Simulation summary

According to RPBE//rev-vdW-DF2, CH3OH* → CH2OH* + H* on Mo(110) precovered with 2.7 CH2CHCH2/nm² (cell cross-section 1.12 nm^2) has an activation energy (E_a) relative to the adsorbed reactant state of 0.94 eV, a reverse barrier referenced to the products adsorbed separately of 1.01 eV and a ΔΔE_TS (covered − clean, each vs. gas phase) of 0.34 eV.
According to RPBE//rev-vdW-DF2, the F-transfer step from adsorbed SiHF2 to the Ru(0001) surface, SiHF2* → SiHF* + F* (remark: further bonds break past the saddle) has an activation energy (E_a) relative to the adsorbed reactant state of 1.28 eV.